Computed values

| compound | symmetry | case | theory | result | lab value |
|---|---|---|---|---|---|
| SnIrTi6O | Pmn21 | - | PBEsol | cell volume per atom 15 Å³/atom | - |
| GaLaTe2 (11-2) | P21/m | - | r²SCAN+rVV10 | specific surface energy 0.6 J m⁻² | - |
| Na3SeF | Pm-3m | - | HSE06 | ΔH_f -1.8 eV per atom | - |
| Hg3Te2Br2 | I213 | - | HSE06 | calculated band gap 2.5 eV | band gap 2.7 eV (cubic) |
| Cs3Mo12O40As | I23 | - | r²SCAN+U | cell volume per atom 16 Å³/atom | - |
| GaInSe3 | R3m | - | r²SCAN+rVV10 | interlayer sliding barrier 2.12 meV/Å² | - |
| Li2Mg10N3F13 | I4/mmm | - | r²SCAN+rVV10 | D_calc 3.12 g cm⁻³; decomposition energy (negative if stable) 74 meV per atom; crystal binding energy relative to isolated atoms 4.63 eV per atom | - |
| yavapaiite-type BaMoP2O8 (11-2) | - | on: anion | r²SCAN+U | ΔE_H* (anion site) -0.76 eV | - |
| Fe2Co | P4/mmm | (103) surface | r2SCAN | E_vac − E_F 4.9 eV | - |
| Sc5Ti2B8C2H2 | R-3m | - | r2SCAN | D_calc 3.82 g cm⁻³; decomposition energy (negative if stable) 27 meV per atom; crystal binding energy relative to isolated atoms 6.07 eV per atom; N(E_F) 0.23 per eV per atom | - |
| ThCoGe2 | Cmcm | (131) surface | r2SCAN | E_ad (intact CH4, r2SCAN) -0.24 eV | - |
| RbSc4S6 | C2/m | - | r2SCAN | net spin moment 0.0 μB per atom | - |
| Be4MgN3 | P-3m1 | - | HSE06 | calculated minimum direct band gap 1.47 eV | - |
| orthorhombic lanthanum yttriate | - | - | HSE06 | ΔH_f -3.6 eV per atom | - |
| carbonyl sulphide | R3m | - | r²SCAN+rVV10 | incompressibility 8 GPa | - |
| Sn9Sb6OSe2 | Cm | (132) surface | r2SCAN | specific surface energy 0.3 J m⁻² | - |
| AlMgLiTeO6 | R3 | - | r2SCAN | incompressibility 135 GPa | - |
| VCa6O8 | Fm-3m | - | r²SCAN+U | cell volume per atom 14 Å³/atom | - |
| Ti2Sc3Ge3 (0001) | P63/mcm | - | r2SCAN | specific surface energy 1.5 J m⁻² | - |
| TiAgIO6 | P312 | - | r2SCAN | cell volume per atom 13 Å³/atom | - |
| Al2WC3 | Cmc21 | - | r2SCAN | incompressibility 176 GPa | - |
| Hf16Ta4TlC16Sb8 | R3m | - | r²SCAN+rVV10 | D_calc 10.71 g cm⁻³; decomposition energy (negative if stable) 37 meV per atom; crystal binding energy relative to isolated atoms 7.26 eV per atom; N(E_F) 0.30 per eV per atom | - |
| ordered Mg0.9375Zn0.0625S | Cmm2 | - | DD-r²SCANH with spin-orbit coupling | calculated band gap 5.5 eV | - |
| Al2YLuO6 | Pmn21 | - | HSE06 | cell volume per atom 10 Å³/atom | - |
| ZrScLaSrO6 | Pc | - | r2SCAN | ΔH_f -3.7 eV per atom | - |
| Al2Be3CdHg2Cu2Te10 | C2 | - | r²SCAN+rVV10 | cell volume per atom 28 Å³/atom | - |
| TaNb2N3 | P-6m2 | temperature: 300, doping: 20 | a constant relaxation time in r²SCAN with spin-orbit coupling | thermopower at 300 K for electron doping of 10²⁰ cm⁻³ within the constant scattering time approximation -1 μV/K; Seebeck coefficient at 300 K and a hole concentration of 10²⁰ cm⁻³ in the constant relaxation time approximation 35 μV/K | - |
| tellurium(IV) oxide | P212121 | - | r²SCAN+rVV10 | D_calc 5.84 g cm⁻³; decomposition energy (negative if stable) -59 meV per atom; crystal binding energy relative to isolated atoms 3.85 eV per atom | TeO2 (P41212): density 5.9 g/cm³, cohesive energy 241.8 kcal/mol |
| ScBiO4 | P2/c | - | DD-RSH-CAM | calculated electronic band gap from the dielectric-dependent range-separated hybrid DD-RSH-CAM 3.49 eV | - |
| La2O4 (201) | C2/m | - | r2SCAN | specific surface energy 0.8 J m⁻² | - |
| Sn2TiO4 | P42/mbc | - | r2SCAN | cell volume per atom 15 Å³/atom | - |
| Cd3Ga2Te2O12 | I41/acd | (100) surface | r2SCAN | specific surface energy 0.9 J m⁻² | - |